Computed values

Formula; Space group; Functional; Calculated Eg [eV]; observed
cubic CdS; F-43m; DFT (r2SCAN); 1.5; band gap = 2.4 eV (sphalerite)